Relaxed structures from a DFT study of Cu on In's site at the In core of the perfect 60° dislocation in InP (F-43m)

They can include metastable forms and reference structures, such as a clean host or a free molecule. Learned potentials proposed many of the starting structures, and made any amorphous part.

The defect in the dipole's cell (CuIn287P288, charge -1, net moment 1 μB), relaxed in r2SCAN:
576
Lattice="19.6787 -20.5315 -0.9592 23.5939 20.5315 0.4259 0 0 16.707" pbc="T T T"
P 25.794 -0.457 -0.329
In 28.15 0.469 -0.3
P 23.938 -3.841 -0.063
In 19.056 -2.969 -0.067
P 16.713 -3.874 0.041
In 26.35 -2.975 -0.049
P 21.713 -7.251 0.125
P 29.085 -7.189 0.136
In 24.12 -6.4 0.092
P 31.552 -3.575 0.091
P 21.504 -17.532 0.215
In 23.963 -16.655 0.206
P 24.132 -14.088 0.226
In 26.579 -13.254 0.23
P 26.639 -10.668 0.192
In 21.776 -9.811 0.201
In 29.074 -9.798 0.216
In 16.908 -6.412 0.209
In 31.508 -6.216 0.191
P 11.415 -0.623 0.237
In 16.788 -16.682 0.278
P 16.942 -14.125 0.343
In 19.337 -13.239 0.266
P 19.377 -10.682 0.263
In 14.623 -9.84 0.402
P 14.552 -7.31 0.412
In 34.144 -2.867 0.414
P 12.246 -10.705 0.54
In 12.059 -3.076 0.456
In 9.824 -6.611 0.645
P 42.116 -0.464 0.585
P 34.817 -0.364 0.749
In 37.334 0.451 0.66
P 7.408 -7.323 0.769
P 9.8 -4.122 0.804
P 37.98 2.955 0.779
In 5.347 -2.93 0.934
In 33.447 4.073 0.945
In 35.856 7.308 0.896
P 33.444 6.581 1.007
P 6.022 -0.441 1.142
In 1.296 0.468 1.107
P 31.21 2.981 1.11
In 31.012 10.692 1.109
In 8.559 0.388 1.165
P 9.206 2.902 1.195
In 28.666 7.352 1.181
P 28.617 9.878 1.212
In 11.792 3.61 1.279
P 11.771 6.257 1.256
P 26.318 6.414 1.31
In 14.188 7.212 1.32
P 14.206 9.827 1.255
P 21.485 9.815 1.344
In 16.643 10.676 1.323
In 23.885 10.692 1.311
P 16.722 13.259 1.323
P 23.946 13.251 1.348
In 26.341 14.151 1.303
P 16.861 2.959 1.445
In 26.484 3.861 1.385
P 19.117 6.393 1.383
In 21.524 7.251 1.374
In 19.167 14.097 1.366
P 19.39 16.659 1.433
P 26.535 16.702 1.398
In 21.846 17.545 1.44
P 14.923 -0.549 1.47
P 24.126 2.963 1.481
In 19.272 3.826 1.476
In 17.268 0.408 1.633
P 22.167 -0.458 1.723
In 24.537 0.426 1.712
P 29.499 -0.32 1.768
P 20.285 -3.844 2.042
In 22.67 -2.984 2.001
P 27.694 -3.782 2.064
In 15.502 -2.999 2.111
In 30.124 -2.796 2.109
P 25.378 -7.236 2.191
In 20.49 -6.394 2.207
In 27.8 -6.355 2.205
Cu 31.228 0.993 2.155
In 20.341 -16.658 2.308
P 20.517 -14.099 2.349
In 22.935 -13.228 2.315
P 22.99 -10.662 2.291
P 30.275 -10.721 2.317
In 25.412 -9.809 2.273
P 18.111 -7.27 2.297
P 32.727 -7.162 2.298
P 17.921 -17.568 2.356
In 15.799 -13.229 2.441
In 18.189 -9.817 2.356
In 35.196 -6.38 2.446
P 15.807 -10.69 2.478
In 13.36 -6.472 2.514
P 13.22 -3.951 2.523
P 35.378 -3.804 2.487
In 11.046 -9.904 2.643
In 37.889 -2.993 2.565
P 11.014 -7.395 2.716
P 38.53 -0.481 2.686
In 40.983 0.436 2.673
In 33.767 0.763 2.843
In 6.281 -6.438 2.877
In 8.769 -3.172 2.921
In 36.938 3.924 2.881
P 6.366 -3.902 3.004
P 34.551 3.185 3.022
P 37.01 6.454 2.971
In 30.002 3.99 3.125
In 32.24 7.382 3.1
P 2.425 -0.424 3.195
In 4.898 0.466 3.228
P 29.87 6.518 3.234
P 32.214 9.897 3.18
P 9.516 -0.728 3.285
P 5.468 2.996 3.252
In 7.982 3.8 3.279
P 8.1 6.385 3.283
In 10.566 7.191 3.331
In 13.003 10.75 3.328
In 27.448 10.72 3.317
In 13.556 0.262 3.434
P 13.137 2.845 3.39
P 15.451 6.372 3.425
In 25.124 7.276 3.399
P 17.859 9.814 3.419
P 25.068 9.829 3.393
In 20.281 10.669 3.433
P 27.478 13.261 3.378
In 22.775 14.114 3.445
P 27.697 2.987 3.459
In 15.556 3.785 3.501
P 22.741 6.396 3.465
In 17.876 7.237 3.463
P 20.358 13.235 3.453
P 22.998 16.672 3.522
In 25.419 17.591 3.498
P 20.525 2.972 3.584
In 22.911 3.838 3.553
In 28.096 0.44 3.735
P 25.755 -0.471 3.838
P 18.551 -0.45 3.765
In 20.929 0.428 3.78
P 23.938 -3.843 4.114
In 19.057 -2.967 4.111
In 26.353 -2.981 4.114
P 16.714 -3.872 4.218
P 31.584 -3.566 4.245
P 21.713 -7.252 4.301
P 29.091 -7.181 4.309
In 24.119 -6.401 4.266
P 21.503 -17.533 4.391
In 23.963 -16.655 4.383
P 24.132 -14.087 4.402
In 26.58 -13.251 4.406
In 19.339 -13.236 4.443
P 19.378 -10.68 4.441
P 26.641 -10.665 4.368
In 21.777 -9.811 4.378
In 29.077 -9.792 4.391
In 16.91 -6.41 4.386
In 31.518 -6.209 4.36
P 11.414 -0.624 4.414
In 16.796 -16.675 4.455
P 16.945 -14.121 4.519
In 14.626 -9.835 4.578
P 14.554 -7.306 4.589
In 12.058 -3.077 4.633
In 34.191 -2.88 4.568
P 12.248 -10.693 4.717
In 9.822 -6.612 4.822
P 42.104 -0.458 4.763
P 34.999 -0.398 4.774
In 37.46 0.445 4.79
P 7.407 -7.328 4.947
In 31.531 0.773 4.86
P 9.799 -4.123 4.981
P 37.994 2.962 4.956
In 5.348 -2.93 5.111
In 33.441 4.136 5.098
In 35.859 7.324 5.07
P 33.438 6.631 5.185
P 6.026 -0.443 5.32
In 8.562 0.389 5.343
In 1.289 0.467 5.286
P 31.102 3.246 5.278
In 28.682 7.321 5.345
In 31.013 10.686 5.287
P 9.208 2.902 5.372
P 11.772 6.258 5.433
P 14.206 9.829 5.432
P 28.624 9.855 5.387
In 11.793 3.611 5.456
In 26.486 3.87 5.513
P 26.321 6.418 5.482
In 14.188 7.213 5.497
In 21.525 7.251 5.549
P 21.485 9.814 5.521
In 16.642 10.679 5.501
In 23.885 10.69 5.488
P 23.947 13.249 5.525
P 16.719 13.264 5.5
In 19.165 14.098 5.544
In 26.341 14.151 5.478
P 14.922 -0.549 5.647
P 16.86 2.96 5.622
P 19.118 6.392 5.561
P 19.387 16.662 5.611
P 26.536 16.702 5.574
In 21.844 17.549 5.617
P 24.132 2.965 5.65
In 19.271 3.826 5.653
P 29.476 -0.375 5.849
In 17.267 0.408 5.809
P 22.18 -0.453 5.905
In 24.553 0.431 5.9
P 20.288 -3.842 6.219
P 27.696 -3.784 6.239
In 22.673 -2.98 6.176
In 15.501 -2.999 6.288
In 30.138 -2.854 6.261
In 25.414 -9.807 6.45
P 25.38 -7.234 6.366
In 20.49 -6.393 6.383
In 27.804 -6.36 6.381
P 17.925 -17.568 6.532
In 20.344 -16.657 6.486
P 20.519 -14.098 6.526
In 22.936 -13.226 6.491
P 22.991 -10.66 6.468
P 30.275 -10.719 6.492
In 18.186 -9.819 6.533
P 18.111 -7.271 6.474
P 32.726 -7.157 6.475
In 15.792 -13.236 6.617
In 35.195 -6.374 6.625
P 15.804 -10.695 6.654
In 13.36 -6.472 6.691
P 13.22 -3.951 6.7
P 35.375 -3.794 6.674
In 37.889 -2.987 6.743
In 11.046 -9.903 6.823
In 33.958 0.705 6.842
P 11.013 -7.394 6.894
P 38.528 -0.477 6.885
In 40.984 0.436 6.865
In 36.908 3.91 7.048
In 6.281 -6.439 7.054
In 8.768 -3.172 7.099
P 36.998 6.443 7.143
P 6.366 -3.903 7.181
P 34.496 3.171 7.173
In 32.245 7.384 7.299
P 2.426 -0.426 7.369
In 4.899 0.466 7.403
P 5.469 2.996 7.428
In 29.935 4.002 7.387
P 29.871 6.528 7.435
P 32.214 9.898 7.365
P 9.516 -0.728 7.463
In 7.982 3.8 7.455
P 8.1 6.386 7.459
In 10.566 7.192 7.507
In 27.449 10.719 7.484
In 13.003 10.753 7.505
In 13.556 0.262 7.611
P 13.138 2.846 7.568
P 27.648 3.015 7.634
P 15.452 6.373 7.603
P 22.741 6.398 7.64
In 17.877 7.237 7.64
In 25.125 7.273 7.574
P 17.86 9.815 7.596
P 25.07 9.827 7.569
In 20.282 10.668 7.611
P 20.359 13.235 7.63
P 27.479 13.26 7.552
In 22.776 14.113 7.622
In 15.557 3.785 7.679
In 22.914 3.841 7.722
P 22.998 16.672 7.697
In 25.42 17.588 7.675
P 20.528 2.972 7.758
P 18.549 -0.451 7.941
In 28.208 0.525 7.884
P 25.854 -0.44 7.994
In 20.925 0.428 7.954
P 23.949 -3.831 8.289
In 19.056 -2.968 8.286
In 26.363 -2.967 8.29
In 24.125 -6.392 8.442
P 16.714 -3.874 8.394
P 31.566 -3.569 8.431
P 26.641 -10.666 8.545
P 21.718 -7.246 8.477
P 29.089 -7.185 8.487
In 31.515 -6.216 8.539
P 21.507 -17.532 8.567
In 16.784 -16.678 8.623
In 23.965 -16.654 8.559
P 24.133 -14.087 8.579
In 26.58 -13.252 8.583
In 19.337 -13.237 8.618
P 19.379 -10.679 8.617
In 21.778 -9.807 8.554
In 29.077 -9.796 8.568
In 16.908 -6.412 8.562
P 11.414 -0.623 8.593
P 16.941 -14.123 8.694
In 34.17 -2.869 8.747
In 14.621 -9.842 8.754
P 14.552 -7.312 8.765
In 12.058 -3.076 8.811
P 12.243 -10.706 8.894
P 42.118 -0.464 8.94
In 9.823 -6.611 9
P 34.856 -0.355 8.975
In 37.375 0.45 8.952
P 7.407 -7.323 9.126
P 37.974 2.959 9.122
P 9.8 -4.122 9.159
In 35.853 7.308 9.249
In 5.346 -2.931 9.289
In 33.438 4.069 9.313
P 33.439 6.577 9.364
P 6.021 -0.442 9.499
In 8.558 0.388 9.52
In 1.298 0.468 9.462
P 9.206 2.902 9.549
P 31.088 3.198 9.483
In 28.666 7.351 9.525
In 31.013 10.692 9.469
In 11.793 3.611 9.633
P 11.771 6.258 9.609
P 14.206 9.83 9.609
P 28.618 9.877 9.565
In 26.461 3.871 9.724
P 19.12 6.393 9.738
P 26.318 6.419 9.663
In 14.188 7.214 9.674
In 21.528 7.25 9.728
P 21.487 9.814 9.699
In 16.642 10.679 9.677
In 23.888 10.689 9.665
P 23.947 13.249 9.703
P 16.72 13.264 9.675
In 19.166 14.098 9.72
In 26.343 14.146 9.656
P 14.924 -0.549 9.824
P 16.864 2.96 9.799
P 24.116 2.959 9.827
In 19.276 3.827 9.83
P 19.389 16.661 9.786
P 26.535 16.699 9.752
In 21.846 17.546 9.793
In 17.269 0.408 9.987
In 24.57 0.427 10.04
P 22.192 -0.453 10.068
P 29.326 -0.417 10.075
P 20.289 -3.841 10.394
P 27.685 -3.797 10.419
In 22.674 -2.981 10.352
P 25.375 -7.238 10.543
In 15.502 -2.999 10.464
In 30.128 -2.886 10.465
In 31.398 0.883 10.451
P 22.989 -10.662 10.644
In 25.412 -9.811 10.626
In 20.491 -6.392 10.559
In 27.799 -6.372 10.559
P 17.92 -17.569 10.699
In 20.34 -16.658 10.657
P 20.517 -14.099 10.7
In 22.934 -13.228 10.667
P 30.275 -10.72 10.67
In 18.189 -9.816 10.709
P 18.112 -7.268 10.65
P 32.726 -7.157 10.653
In 15.8 -13.229 10.795
P 15.807 -10.69 10.831
In 35.195 -6.373 10.798
P 35.375 -3.792 10.84
In 13.361 -6.473 10.868
P 13.221 -3.952 10.876
In 37.89 -2.986 10.917
In 11.047 -9.904 10.999
P 38.51 -0.471 11.026
In 40.972 0.436 11.021
P 11.014 -7.396 11.07
In 6.28 -6.438 11.232
In 34.027 0.692 11.201
In 36.944 3.927 11.234
In 8.768 -3.172 11.276
P 37.01 6.455 11.323
P 6.366 -3.902 11.358
P 34.556 3.171 11.374
In 32.257 7.377 11.471
P 32.218 9.892 11.538
P 9.516 -0.728 11.639
P 2.418 -0.424 11.553
In 4.893 0.466 11.583
P 5.467 2.996 11.607
In 7.981 3.8 11.633
In 29.911 4.072 11.57
P 8.1 6.385 11.636
P 29.862 6.578 11.615
P 13.138 2.846 11.743
In 10.566 7.191 11.685
P 25.07 9.825 11.749
In 27.45 10.715 11.674
In 13.003 10.752 11.682
P 27.479 13.257 11.733
In 13.556 0.262 11.787
P 27.648 3.009 11.824
P 15.452 6.374 11.778
P 22.744 6.393 11.819
In 17.876 7.239 11.816
In 25.127 7.272 11.76
P 17.859 9.817 11.773
In 20.281 10.671 11.787
P 20.356 13.238 11.809
In 22.774 14.115 11.799
P 20.53 2.97 11.938
In 15.558 3.786 11.854
In 22.917 3.836 11.912
P 22.994 16.674 11.878
In 25.417 17.59 11.851
P 18.559 -0.449 12.115
In 20.941 0.427 12.126
In 28.079 0.494 12.132
P 25.76 -0.472 12.187
P 23.938 -3.843 12.468
In 19.058 -2.967 12.463
In 26.352 -2.986 12.474
In 24.119 -6.401 12.621
P 16.715 -3.873 12.571
P 31.574 -3.566 12.619
P 21.496 -17.533 12.743
In 23.958 -16.656 12.736
P 26.64 -10.667 12.722
In 21.777 -9.81 12.731
In 29.076 -9.798 12.746
P 21.713 -7.251 12.654
P 29.089 -7.186 12.666
In 16.909 -6.411 12.739
In 31.516 -6.218 12.721
In 16.803 -16.677 12.803
P 24.13 -14.088 12.755
In 26.578 -13.254 12.76
In 19.341 -13.236 12.796
P 19.378 -10.68 12.793
P 11.414 -0.625 12.768
P 16.948 -14.122 12.871
In 14.622 -9.841 12.932
P 14.552 -7.311 12.942
In 34.197 -2.889 12.935
In 12.058 -3.078 12.987
P 12.244 -10.706 13.071
P 42.078 -0.451 13.123
In 37.459 0.438 13.15
In 9.823 -6.613 13.177
P 35.007 -0.42 13.221
P 7.407 -7.328 13.301
P 9.8 -4.124 13.335
P 38.005 2.958 13.301
In 35.852 7.308 13.428
In 5.347 -2.929 13.465
In 33.439 4.066 13.489
P 33.438 6.576 13.543
In 1.272 0.468 13.641
P 31.076 3.215 13.641
In 31.013 10.686 13.644
P 6.025 -0.442 13.673
In 8.561 0.389 13.696
P 9.207 2.903 13.726
In 28.672 7.333 13.74
In 11.794 3.611 13.809
P 11.772 6.259 13.786
P 26.319 6.413 13.848
P 14.206 9.83 13.786
P 28.621 9.864 13.753
In 23.885 10.69 13.842
In 26.341 14.151 13.83
In 26.485 3.864 13.933
P 19.118 6.391 13.913
In 14.188 7.214 13.85
In 21.525 7.249 13.903
P 21.485 9.813 13.874
In 16.641 10.685 13.854
P 23.947 13.249 13.878
P 16.715 13.272 13.855
In 19.162 14.105 13.899
P 26.535 16.702 13.927
P 14.925 -0.549 13.998
P 16.862 2.959 13.974
P 24.13 2.962 14.015
In 19.273 3.825 14.006
P 19.379 16.672 13.969
In 21.838 17.554 13.972
In 17.27 0.407 14.159
P 22.179 -0.455 14.257
P 29.301 -0.417 14.268
In 24.553 0.428 14.258
In 22.671 -2.982 14.532
In 31.404 0.863 14.521
P 20.287 -3.842 14.572
P 27.679 -3.799 14.6
In 15.502 -2.999 14.641
In 30.12 -2.878 14.644
P 25.373 -7.241 14.721
In 20.49 -6.393 14.737
In 27.796 -6.373 14.738
In 20.339 -16.659 14.84
In 22.934 -13.229 14.845
P 22.988 -10.664 14.821
P 30.274 -10.721 14.848
In 25.411 -9.814 14.803
P 18.111 -7.269 14.828
P 32.724 -7.159 14.834
P 17.919 -17.57 14.888
P 20.516 -14.1 14.879
In 18.189 -9.816 14.886
In 15.802 -13.23 14.971
P 15.808 -10.69 15.008
In 13.36 -6.473 15.044
In 35.192 -6.373 14.987
P 35.367 -3.793 15.049
P 13.221 -3.952 15.053
In 37.88 -2.98 15.105
In 11.046 -9.906 15.176
P 11.014 -7.397 15.246
In 40.954 0.436 15.232
P 38.487 -0.465 15.274
In 34.001 0.688 15.328
In 6.28 -6.436 15.406
In 36.946 3.923 15.401
P 6.367 -3.901 15.534
In 8.769 -3.171 15.452
P 34.566 3.162 15.541
P 37.013 6.452 15.498
In 32.249 7.375 15.648
P 2.421 -0.424 15.719
P 32.216 9.89 15.714
P 9.517 -0.728 15.816
In 4.895 0.467 15.755
P 5.466 2.996 15.781
In 7.98 3.8 15.809
In 29.987 3.985 15.84
P 8.099 6.385 15.812
P 29.879 6.514 15.809
In 27.444 10.727 15.845
P 13.138 2.845 15.92
In 10.566 7.191 15.861
In 25.121 7.274 15.938
P 17.86 9.815 15.946
P 25.067 9.828 15.924
In 13.002 10.751 15.859
P 27.477 13.267 15.907
In 13.558 0.262 15.963
P 27.682 2.985 16.019
In 15.557 3.785 16.031
P 15.452 6.372 15.955
P 22.738 6.395 15.996
In 17.877 7.237 15.991
In 20.281 10.669 15.962
P 20.358 13.237 15.981
In 22.775 14.115 15.973
P 22.997 16.674 16.049
In 25.419 17.589 16.027
P 20.526 2.971 16.114
In 22.913 3.838 16.088
P 18.547 -0.452 16.293
In 20.923 0.427 16.307
